crystal; space group; system; method; remark; result
gaseous NbI3; -; name: niobium triiodide; ωB97M-V//ωB97X-D3(BJ); "not checked against measurements; probably a little low, as the bonds to iodine come out too short"; "EA_vert 2.38 eV; negative-ion vertical detachment energy 2.80 eV"
NbS; P-6m2; r2SCAN structure; r2SCAN + SOC + Boltzmann transport with a constant relaxation time; the same calculation in r2SCAN missed its lab check on Hall coefficients for a constant mean free path; "ordinary RH at 295 K (H ∥ a, low-field limit, negative if electron-like) -0.781 ×10⁻¹⁰ m³/C; ordinary part of the weak-field Hall coefficient at 295 K for H//c (RH < 0 if electron-like) -2.06 ×10⁻¹⁰ m³/C; direction-averaged ordinary low-field Hall coefficient RH at 295 K (negative for electrons) -1.21 ×10⁻¹⁰ m³/C"
an isolated pair of neutral Al and Mo atoms; -; lowest electronic state found, head-on collision, by centre-of-mass energy; scalar-relativistic LDA; not checked against measurements; "distance of closest approach at 1000 eV 0.510 Å; distance of closest approach at 3000 eV 0.3388 Å"
interstitial hydrogen in amorphous InGaZnO4 quenched at 270 K/ps; -; defect charge +1, hydroxyl bridging Ga and In via its O, with bonds of 1.87 and 2.14 Å respectively, H to next O 1.56 Å; r2SCAN; "a learned potential made the glass; this method's wavenumbers just missed their lab check"; "harmonic wavenumber of the O–H stretching mode 2636 cm^-1; r(O–H) 1.021 Å; Bader charge on H 0.64 e"
amorphous 1:4:1 indium-gallium-zinc oxide; -; "O atom (bonded to 1 In, 1 Ga and 1 Zn; 3.68 Å from the defect) at interstitial H (charge -1; as a hydroxyl; nearest metals Ga at 2.6 Å, In at 2.7 Å, In at 2.8 Å, In at 2.9 Å and Zn at 2.9 Å)"; r2SCAN; "not checked against measurements; a learned potential made the glass; metals trap two of the electrons, and in HSE06 such forms are almost never as stable as charge +1; includes a lasting rearrangement of the glass; without the cell's charged background, about 0.2 eV higher per unit of positive charge; with the core hole its sign may differ"; "initial-state contribution to the O 1s binding energy shift from the average over O atoms in the defect-free film -0.04 eV; initial-state O 1s core-level binding energy shift relative to the same atom in the defect-free structure 0.27 eV"
thermal ABC-type ALD of Mo3Si (A = MoCl5, B = SiCl4, C = H2) on Si-terminated Mo3Si(110); -; doses: 10 Pa for 2 s then 100 Pa for 10 s then 100 Pa for 10 s, with 5 s purges; a mean-field microkinetic model on RPBE//rev-vdW-DF2 (worse than guessing on published processes); "this model missed its lab check; etching; that may be false, as this functional puts deposition too far uphill; the amount may depend on the film's assumed reach"; "net growth per cycle (GPC) of Mo at 300 °C -11 atoms/nm²; net growth per cycle (GPC) of Si at 300 °C -3.8 atoms/nm²; net growth per cycle (GPC) of Mo at 400 °C -11 atoms/nm²; net growth per cycle (GPC) of Si at 400 °C -3.8 atoms/nm²"
gaseous Sn(OH)(OiPr)⁺; -; doublet, cation of: hydroxo(isopropoxo)tin; ωB97X-D3(BJ); -; E_ZPE 2.966 eV
aqueous conversion of [ZrF(OH)3(H2O)2] (distorted octahedral, singlet) to [ZrF(OH)3(H2O)3] (pentagonal bipyramidal, singlet); -; water in the balanced reaction taken as liquid; r2SCAN-D4/SMD//B3LYP-D4 with no outer waters; not checked against measurements; standard Gibbs energy change (ΔG°, 25 °C) 27.2 kJ mol⁻¹
the reaction Al(C2H5)2(acac)* → Al(C2H5)(acac)* + C2H5* on Al/Sc-terminated Al3Sc(111); -; acac: acetylacetonate; rev-vdW-DF2; this method puts whole depositions too far uphill; ΔEr (each adsorbed species calculated separately) -0.23 eV
Mo (110), bare; -; "bis(ethylcyclopentadienyl)ruthenium adsorbed on a full inhibitor layer of (dimethylamino)trimethylsilane (bound by SiMe3(NMe2) → SiC5H14N* + ½ H2; 2.0 per nm²), less one molecule per cell,, 10 Pa gas pressure, 1.54 nm² cell"; transition-state theory on r2SCAN+rVV10; "not checked against measurements; with estimated vibrations"; log₁₀ of the equilibrium fractional surface coverage of the undissociated molecule at 250 °C, reactions excluded 0.0
short-circuited SrRuO3/BaTiO3/SrRuO3 (001) capacitor with a tetragonal P4mm film and RuO2-terminated electrodes; -; 17 cation planes thick, ending in BaO, cubic perovskite SrRuO3 strained to fit the film, abrupt single-domain model, with Ca in place of all the outermost cations at its top interface, polarized toward the top interface; LDA on r2SCAN+rVV10 geometries; "the same calculation in HSE06 missed its lab check; sensitive to spin; a band edge may be pinned at the Fermi level"; "conduction-band offset from the electrode Fermi level (P away from the interface) 0.77 eV; electron barrier Φe at the interface with positive bound polarization charge 0.11 eV; hole Schottky barrier height with polarization pointing away from the interface 0.99 eV; p-type Schottky barrier with polarisation pointing towards the interface 1.64 eV"
amorphous 5:1:3 indium-gallium-zinc oxide; -; O atom (bonded to 2 In and 1 Zn at 1.97 to 2.07 Å), quenched sample no. 4, free of defects; LAK on r2SCAN geometries; "such values missed their lab check; a learned potential made the glass"; C_Q (e²qQ/h) of ¹⁷O 4.64 MHz
beta-MoSi2; P6222; Zn_i center; HSE06; "an unsure finite-size correction; a lower state may be missing; a charge may not be stable; this method missed its lab check"; "E(0/+2) - E_VBM 0.41 eV; E_CBM - E(0/+2) 0.12 eV"
TiSi2; Fddd; Hf on Ti's site at the stacking fault on (001), with a shift of 1/4[110], axes b < a < c; PBEsol on r2SCAN geometries; not checked against measurements; "E_seg at the site nearest the fault plane, negative for binding -0.041 eV; segregation energy at the lowest-energy site near the fault (negative = bound) -0.059 eV"
tetragonal TaP; I41md; unsupported (112) film with a thickness of 0.43 nm, made, asymmetric slab of 4 atomic layers, Ta-terminated top surface, T = 300 K, transport along [1-10]; r2SCAN; "not checked against measurements; gapped, so only thermal carriers conduct and the value is very unsure"; "ballistic conductance per unit width G/W 0.127 G₀/nm; area-normalized ballistic conductance 0.0226 ×10¹⁵ S/m²; bulk-normalized ballistic conductance per area 0.418; conductivity ratio σ/σ_bulk assuming equal, constant relaxation times 0.156"
cubic AuAl2; Fm-3m; fluorite structure, (001)[100] shear, other stress components relaxed; r2SCAN; the structure may change to another form before the highest stress; "interatomic distance of the Al-Al neighbours stretched most by the load at 26.2% strain in shear 3.891 Å; interatomic distance of the Al-Al neighbours stretched most by the load at 28% strain in shear 3.923 Å"